DD-PBE0 on HSE06 geometries run on monoclinic O₂Zr, oxygen vacancy paired with a strontium-for-zirconium substitution, charge +1, spin 1/2, on the O site with 3 Zr at a mean 2.09 Å, about C1 symmetry, nucleus: Zr with 7 O at 2.02 to 2.38 Å, 2.34 Å from the atom with the most spin (remark: this charge is never the stable one) finished: quadrupole interaction constant eQV_zz/h for zirconium-91 = -35.7 MHz, spin-up minus spin-down electron count in the atom's Voronoi cell = -0.010 electrons
HSE06 run on ordered Hf₀.₅Zr₀.₅O₂ (Pc, No. 7), tungsten-for-hafnium substitution paired with a gallium-for-hafnium substitution, polar orthorhombic phase, Hf and Zr in alternate (001) planes, charge 0, spin 1/2, about C1 symmetry, nucleus: Zr with 7 O at 2.02 to 2.32 Å, 3.46 Å from the atom with the most spin (remark: not checked against measurements; the sign means little, as η is near 1) finished: quadrupole interaction constant eQV_zz/h for zirconium-91 = 25.2 MHz, quadrupole asymmetry parameter = 0.97